| Crystal | Space group | Functional | Result |
|---|---|---|---|
| Hf2NiAsP | P63/mmc | PBEsol | formation energy -1.13 eV per atom |
| Cu2 Hf1 S3 | P2₁/m | r2SCAN+D3(BJ) | hole mass (harmonic mean over directions) 0.536 m_e |